compound, space group, case, functional, remark, result
HfWNb2O8, Pmmm, -, DFT (PBEsol), -, density 7.988 g/cm³; mean distance to the nearest neighbour 2.010 Å; lattice constant a 2.939 Å; lattice constant b 6.866 Å; lattice constant c 6.966 Å; mean distance from the Nb site to its 6 nearest neighbours 2.062 Å
orthorhombic CoNiGeSi, Pmc2_1, -1.5% biaxial strain in the (100) plane, PET-OMAD-S (machine-learned potential), -, volume 12 Å³ per atom
double perovskite strontium magnesium tungstate, I4/m, +1% uniaxial strain along [001], DFT (PBE), doubtful, hole mass (harmonic mean over directions) 1.984 m_e
tetragonal CSn3, P-4m2, -, DFT (PBEsol), -, formation energy 0.6 eV per atom